First-principles data

EuPd5 (F-43m) / WC / density of states within about 0.2 eV of the Fermi level: 2.453 states/eV per atom / spin polarisation near the Fermi level: 70.27 % / largest spin moment on one atom: 6.494 μB
Ba3ZnTaNbO9 (P3m1, no. 156), fixed Sr3ZnTaNbO9 cell / HSE06 hybrid DFT / mean distance to the nearest neighbour: 2.124 Å / mean distance from the Ba site to its 12 nearest neighbours: 2.841 Å
Rb2GeClBr3 (Immm, no. 71) / DFT (PBEsol) / mean electron effective mass: 0.16 electron masses
Ag2PbVO4 (P-6m2, no. 187) / PET-OMat-S (machine-learned potential) (remark: without LO-TO splitting) / highest zone-center phonon frequency: 673 cm⁻¹
Ca2Co3Zn (R-3m, no. 166) / r2SCAN meta-GGA / density of states within about 0.2 eV of the Fermi level: 0.424 states/eV per atom / spin polarisation near the Fermi level: -16.80 % / largest spin moment on one atom: 1.548 μB
YZr3N4 (P63/mmc) / r2SCAN meta-GGA / formation energy: -1.9 eV per atom
Sn3Pb3Se5Te (P3m1) / MACE-MPA-0 (machine-learned potential) / bulk modulus: 42 GPa
KNaZn3O4 (Cm, no. 8), (001) in-plane biaxial strain of +2.25% / r2SCAN meta-GGA / calculated band gap: 1.7 eV
PtPd2Al (Fmmm, no. 69), uniaxial strain ε = -1% along [100] / MACE-MPA-0 (machine-learned potential) / energy relative to the unstrained cell: 0.350 meV/atom / uniaxial stress, positive in tension: -0.741 GPa
ZrTaCSn (P-3m1) / vdW-DF3-opt1 / calculated band gap: 0.0 eV
ZrWN2 (P-6, no. 174) / TPSS / volume: 12 Å³ per atom
Fe4Pt6CoNi (P4/mmm, no. 123), 6 GPa / SevenNet-l3i5 (machine-learned potential) / volume: 13 Å³ per atom
Mg4TiSnO8 (P-1, no. 2), (001) biaxial strain, ε∥ = -1.5%, ε⊥ = 0 / DFT (PBEsol) / mean electron effective mass: 0.95 electron masses
La2RhCd4Ge2 (I4/mmm) / MACE-MPA-0 (machine-learned potential) / shear modulus (Hill average): 27.37 GPa / Young's modulus (Hill average): 69.86 GPa / elastic constant C11: 94.21 GPa / elastic constant C12: 39.16 GPa / elastic constant C13: 34.89 GPa / elastic constant C33: 68.95 GPa
PbCd3Se3Te (Pmm2, no. 25) / r2SCAN meta-GGA / formation energy: -0.6 eV per atom
body-centered cubic zirconium / LAK / density of states within about 0.2 eV of the Fermi level: 2.015 states/eV per atom / mean Fermi velocity: 3.769 10⁵ m/s
TiFe2In (P4/mmm, no. 123) / DFT-LDA / calculated band gap: 0.0 eV
Dy3Sc8Ni4 (Fm-3m, no. 225) / DFT (PBE) / volume: 21 Å³ per atom
CoAu2In2 (P-3m1) / r2SCAN meta-GGA / volume: 20 Å³ per atom
Pb7S6Se (R-3, no. 148) / DFT-LDA / calculated band gap: 0.4 eV
TiNbRu2Co2 (Imm2, no. 44), (010) biaxial strain, ε∥ = +2.25%, ε⊥ = 0 / r2SCAN+rVV10 / density of states within about 0.2 eV of the Fermi level: 1.232 states/eV per atom
HgCd4S2Te3 (R3m, no. 160) / PET-OMAD-S (machine-learned potential) / volume: 30 Å³ per atom
trirutile zinc tantalate / DFT (PBEsol) / hole mass (harmonic mean over directions): 1.885 m_e / shear modulus (Hill average): 84.71 GPa / Young's modulus (Hill average): 222.8 GPa / elastic constant C11: 252.1 GPa / elastic constant C12: 168.8 GPa
Pb4AsSbBr2 (P2/m, no. 10) / DFT (PBEsol) / volume: 31 Å³ per atom
D022 NbPd3 (I4/mmm, no. 139), 8 GPa / WC / density of states within about 0.2 eV of the Fermi level: 0.463 states/eV per atom / mean Fermi velocity: 4.622 10⁵ m/s
AuPd3 (Cmmm, no. 65), 6 GPa / MACE-MPA-0 (machine-learned potential) / volume: 16 Å³ per atom
Mg2LaBiO6 (R3, no. 146) / r2SCAN meta-GGA / mean electron effective mass: 0.54 electron masses
Au3Al5 (Pmmm, no. 47) / r2SCAN meta-GGA / density of states within about 0.2 eV of the Fermi level: 0.319 states/eV per atom
Pt5Ni (P4/mmm, no. 123), antiferromagnetic order between adjacent (001) planes / HSE06 hybrid DFT (remark: doubtful: it includes the strain energy of another functional's geometry) / energy relative to the ferromagnetic start: 92.74 meV per Ni atom
CsKSF6 (P312, no. 149) / DD-RSH-CAM / calculated smallest direct gap: 8.459 eV / median energy of the optical transitions: 14.98 eV
Sn4Ge2Se3Te3 (P2/m, no. 10), (001) biaxial strain, ε∥ = +1%, ε⊥ = 0 / r2SCAN meta-GGA / mean distance to the nearest neighbour: 2.998 Å / shortest distance from Sn to its first shell of neighbours: 3.013 Å / longest distance from Sn to its first shell of neighbours: 3.188 Å
Ru5Au (P4/mmm, no. 123), fixed Pt5Au cell / r2SCAN meta-GGA / bulk modulus: 143 GPa